Si(100)-2×1 slab with the dangling bond of every dimer atom saturated by one H, reaction Si-H* + GaEt3 → Si-GaEt2* + C2H6 (ligand exchange on a hydrogen-ended surface), periodic cell with a 1.18 nm² cross section by transition-state theory on r2SCAN+rVV10 (remark: not checked against measurements) => log10(k/s⁻¹) from the adsorbed state at 100 °C 0.7, log10(k/s⁻¹) from the adsorbed state at 200 °C 3.2, log10(k/s⁻¹) from the adsorbed state at 300 °C 4.9, log10(k/s⁻¹) from the adsorbed state at 400 °C 6.1
α-cristobalite SiO2(101) with 4.9 NH2 per nm², reaction N-H* + SiH3(NiPr2) → N-SiH3* + HNiPr2 (first ligand exchange), 1.63 nm² cell by transition-state theory on r2SCAN+rVV10 (remark: this method missed its lab check on barriers; the surface is metastable, as it has a lower form) => log10(k/s⁻¹) from the adsorbed state at 100 °C -4.4, log10(k/s⁻¹) from the adsorbed state at 200 °C -1.0, log10(k/s⁻¹) from the adsorbed state at 300 °C 1.2, log10(k/s⁻¹) from the adsorbed state at 400 °C 2.8
bare Si(001)-2×1 surface, reaction H2O(g) → OH* + H* (dissociative adsorption; OH goes to the Si atom and H to the Ge atom) at neighbouring atoms of two dimers in one row (bare Si and bare Ge), 2.36 nm² slab cell by transition-state theory on rev-vdW-DF2//r2SCAN+rVV10 (remark: r2SCAN+rVV10 missed its lab check on barriers; the adsorbed state is at another site; the path was followed in a higher electronic state) => log10(k/s⁻¹) from the adsorbed state at 400 °C 9.5, log10(k/s⁻¹) from the adsorbed state at 600 °C 10.1, log10(k/s⁻¹) from the adsorbed state at 800 °C 10.5, log10(k/s⁻¹) from the adsorbed state at 1000 °C 10.8